Simulation summary

r2SCAN predicts that CoIr3 (space group P4/mmm) has a V/N of 14 Å3/atom.

OFR2 predicts that Mg2SeTe3Zn2 (space group P-4m2) (+1.5% shear, axes [100] and [001]) has a calculated E_g^dir of 1.913 eV.